{"compound": "Re at a Σ = 11 (332)[1-10] symmetric tilt GB in body-centred cubic Mo", "system": "1 solute atom per 0.93 nm²", "method": "r2SCAN", "remark": "not checked against measurements", "E_seg^FS (substitutional site in bulk Mo → most stable site on either fracture surface, negative = bound) [eV]": -0.10}
{"compound": "Cu at the coincidence interface of Mo(110) with TiN(001)", "system": "one solute atom per 0.84 nm², matched at 12:10 surface cells, rotated by 26.2°, TiN strained by -1.9% and -4.1%", "method": "r2SCAN", "remark": "not checked against measurements; an idealized interface, with no sites tried inside the TiN; the fracture surfaces are metastable", "free-surface segregation energy of a solute from a substitutional site in bulk Mo to the Mo fracture surface (negative if bound) [eV]": -2.18}